1. PdPt5NiSn (space group Pmmm): GGA-PBEsol formation enthalpy -0.2 eV per atom
2. TlLa<sub>5</sub>Se<sub>2</sub>S<sub>2</sub> (space group Cm, monoclinic): GGA-PBEsol formation enthalpy -1.7 eV per atom
3. Be2Hf (space group P6/mmm): optB86b-vdW (remark: doubtful: it includes the strain energy of another functional's geometry) formation enthalpy -0.2 eV per atom
4. Zr<sub>4</sub>HfCN<sub>4</sub> (space group Imm2, orthorhombic): GGA-PBEsol formation enthalpy -1.7 eV per atom